Calculated properties

1. Tl2HgF2 (space group I4/mmm), neutral Tl interstitial, 25-atom supercell, referenced to the pure elements: r2SCAN-L (remark: doubtful: it includes the strain energy of another functional's geometry) energy of formation 1.34 eV
2. Ga4NP3 (space group P3m1), neutral P-on-Ga antisite defect (site 2 of 4), 32-atom supercell, referenced to the pure elements: HSE06 hybrid DFT (remark: doubtful: it includes the strain energy of another functional's geometry) energy of formation 1.77 eV
3. Zr2MgN (space group R3m), neutral Mg vacancy defect, 28-atom supercell, referenced to the pure elements: DFT (PBEsol) energy of formation 2.22 eV
4. Zr5S2 (space group P-1), neutral Zr vacancy defect (3-fold site), supercell of 28 atoms, under sulfur-rich conditions: PET-MAD-S 1.6 (machine-learned potential) energy of formation 0.91 eV
5. Zn2HgCdTe4 (space group Pmm2), neutral Zn-on-Cd antisite defect, 32-atom supercell, referenced to the pure elements: DFT (PBEsol) energy of formation -0.02 eV
6. GaSc2YN (space group P4/mmm), neutral interstitial O, 30-atom supercell, referenced to the pure elements: r2SCAN meta-GGA energy of formation -4.40 eV
7. Pb8S4Se3Te (space group P-1), neutral Te-on-Pb antisite defect (site 1 of 4), 32-atom supercell, referenced to the pure elements: rSCAN (remark: doubtful: it includes the strain energy of another functional's geometry) energy of formation 2.29 eV
8. LiFrPo (space group P4/nmm), neutral interstitial H, 24-atom supercell, referenced to the pure elements: DFT (PBEsol) energy of formation 1.81 eV